When a substrate-free Hf₀.₅Zr₀.₅O₂ film 6 cation layers thick, cut parallel to the (110) plane of the tetragonal P42/nmc crystal (orientation given in the axes of a 3.6 × 3.6 × 5.2 Å cell, Hf planes alternating with Zr planes, 2 NH₃ per surface, in-plane cell area 26 Å²) is calculated with PBEsol on r²SCAN+rVV10 geometries (remark: not checked against measurements; it may have no barrier to the lower form; sensitive to the arrangement of H; only metastable), the magnitude of the vacuum-level step across the film is 0.00 eV.
When an isolated slab with 5 metal-atom layers built from bulk P21/c ZrO₂ in the (111) orientation (adsorbate density 5 H₂O/49 Å² on each face) is calculated with r²SCAN+rVV10 (remark: not checked against measurements; some molecules are loosely bound and turn easily; sensitive to the arrangement of H), the magnitude of the vacuum-level step across the film is 0.01 eV and the IP − IP_bare (each from the bulk valence band edge and averaged over both faces) is -1.70 eV.
When an isolated slab with 5 metal-atom layers built from bulk P21/c HfO₂ in the (111) orientation (adsorbate density 3 H₂O/49 Å² on each face) is calculated with LDA on r²SCAN+rVV10 geometries (remark: not checked against measurements; sensitive to the arrangement of H), the magnitude of the vacuum-level step across the film is 0.00 eV.